Computed values

## adsorbate-free Ru(0001) compared to AlN(0001) with its top-layer Al atoms fully covered by NH2 and NH3 in a 3:1 ratio, initial uptake of tricarbonyl(trimethylenemethane)ruthenium after the inhibitor aniline (100 Pa; a full layer wherever it stays), precursor pressure at the surface 10 Pa
transition-state theory on rev-vdW-DF2//r2SCAN+rVV10 (no better than guessing on published processes) results
remark: this method missed its lab check on sticking probabilities; first steps on ideal surfaces, not a film's selectivity; this approach missed its lab check on selectivity; uptake on AlN may be too low; uptake on Ru(0001) may be too high
orders of magnitude by which uptake on Ru(0001) is faster than on AlN at 150 °C: 20.4
orders of magnitude by which uptake on Ru(0001) is faster than on AlN at 250 °C: 17.3
orders of magnitude by which uptake on Ru(0001) is faster than on AlN at 350 °C: 15.1